| compound | symmetry | system | method | remark | result |
|---|---|---|---|---|---|
| SiC | P6₃mc | N_Si at a 90° Si-core Shockley partial on the (0001) basal plane, 4H polytype, Burgers vector 1/3⟨1-100⟩, line along ⟨11-20⟩, glide plane (0001), core structure: glide set, with the double-period reconstruction, one defect per 12.3 Å of line | r²SCAN | not checked against measurements | Fermi level above the bulk VBM at which the defect at the core changes between charge states +1 and 0 0.80 eV; Fermi level above the bulk VBM at which the defect at the core changes between charge states 0 and -1 1.60 eV; +1/0 charge-state transition energy in the bulk crystal, away from the dislocation, referenced to the bulk valence band edge 1.33 eV; 0/-1 charge-state transition energy in the bulk crystal, away from the dislocation, referenced to the bulk valence band edge 1.83 eV |
| Ge | Fd-3m | substitutional Pt on the Ge site at the 90° Shockley partial dislocation, Burgers vector 1/6⟨112⟩, line along ⟨110⟩, glide plane (111), core structure: glide set, with the double-period reconstruction, one defect per 16.1 Å of line | r²SCAN | not checked against measurements | Fermi level above the bulk VBM at which the defect at the core changes between charge states 0 and -1 0.14 eV; Fermi level above the bulk VBM at which the defect at the core changes between charge states -1 and -2 0.19 eV; +1/0 charge-state transition energy in the bulk crystal, away from the dislocation, referenced to the bulk valence band edge 0.05 eV; 0/-1 charge-state transition energy in the bulk crystal, away from the dislocation, referenced to the bulk valence band edge 0.33 eV |
| Si | Fd-3m | Nb on Si's site at the Frank partial of interstitial type, Burgers vector 1/3⟨111⟩, line along ⟨110⟩, fault plane (111), core structure: 5/7 ring, with every atom fourfold, one defect per 15.4 Å of line | r²SCAN | not checked against measurements | +1/0 charge-state transition energy in the bulk crystal, away from the dislocation, referenced to the bulk valence band edge 0.21 eV; 0/-1 charge-state transition energy in the bulk crystal, away from the dislocation, referenced to the bulk valence band edge 0.39 eV |
| GaAs | F-43m | Ga-site Au at the Ga core of the 90° Lomer dislocation, Burgers vector 1/2⟨110⟩, line along ⟨110⟩, glide plane (001), core structure: 5/7 ring, one defect per 16.0 Å of line | HSE06 on r²SCAN geometries | not checked against measurements; the crystal between the cell's cores is strongly sheared | +1/0 charge-state transition energy in the bulk crystal, away from the dislocation, referenced to the bulk valence band edge 0.02 eV; 0/-1 charge-state transition energy in the bulk crystal, away from the dislocation, referenced to the bulk valence band edge 0.36 eV; -1/-2 charge-state transition energy in the bulk crystal, away from the dislocation, referenced to the bulk valence band edge 0.70 eV |
| ZnS | F-43m | Cu substituting for Zn at the Zn core of a 30° Shockley partial, Burgers vector 1/6⟨112⟩, line along ⟨110⟩, glide plane (111), core structure: glide set, unreconstructed, one defect per 15.2 Å of line | r²SCAN | not checked against measurements | 0/-1 charge-state transition energy in the bulk crystal, away from the dislocation, referenced to the bulk valence band edge 0.71 eV |
| AlN | P6₃mc | Al-site Ti at an a-type TED, Burgers vector 1/3⟨11-20⟩, line along [0001], glide plane (1-100), core structure: 4 ring, one defect per 10.0 Å of line | r²SCAN | not checked against measurements | Fermi level above the bulk VBM at which the defect at the core changes between charge states +1 and 0 2.25 eV; +1/0 charge-state transition energy in the bulk crystal, away from the dislocation, referenced to the bulk valence band edge 3.23 eV; 0/-1 charge-state transition energy in the bulk crystal, away from the dislocation, referenced to the bulk valence band edge 4.37 eV |
| AlSb | F-43m | Si_Sb at the Al core of the 30° Shockley partial dislocation, Burgers vector 1/6⟨112⟩, line along ⟨110⟩, glide plane (111), core structure: glide set, with its core atoms paired along the line, one defect per 17.5 Å of line | HSE06 on r²SCAN geometries | not checked against measurements; includes the potential of a charged line, which depends on the cell | Fermi level above the bulk VBM at which the defect at the core changes between charge states +1 and -1 0.58 eV |
| GaSb | F-43m | Be substituting for Ga at the Ga core of a 30° Shockley partial, Burgers vector 1/6⟨112⟩, line along ⟨110⟩, glide plane (111), core structure: glide set, with its core atoms paired along the line, one defect per 17.3 Å of line | HSE06 on r²SCAN geometries | not checked against measurements; includes the potential of a charged line, which depends on the cell; an electronic state is unsure | Fermi level above the bulk VBM at which the defect at the core changes between charge states +1 and -1 0.28 eV |
| C | Fd-3m | substitutional N on the C site at the 90° Shockley partial dislocation, Burgers vector 1/6⟨112⟩, line along ⟨110⟩, glide plane (111), core structure: glide set, with the double-period reconstruction, one defect per 10.1 Å of line | r²SCAN | not checked against measurements | Fermi level above the bulk VBM at which the defect at the core changes between charge states +1 and 0 0.98 eV; Fermi level above the bulk VBM at which the defect at the core changes between charge states 0 and -1 3.08 eV; +1/0 charge-state transition energy in the bulk crystal, away from the dislocation, referenced to the bulk valence band edge 2.80 eV; 0/-1 charge-state transition energy in the bulk crystal, away from the dislocation, referenced to the bulk valence band edge 4.01 eV |
| GaP | F-43m | As_Ga at the P core of the 90° Shockley partial dislocation, Burgers vector 1/6⟨112⟩, line along ⟨110⟩, glide plane (111), core structure: glide set, with the double-period reconstruction, one defect per 15.4 Å of line | r²SCAN | not checked against measurements; includes the potential of a charged line, which depends on the cell | Fermi level above the bulk VBM at which the defect at the core changes between charge states 0 and -2 0.70 eV |